Computed values

| Compound | Space group | Method | Cell volume per atom [Å³ per atom] |
|---|---|---|---|
| Be2Si2P3Sb | No. 5 | HISS+SOC | 18 |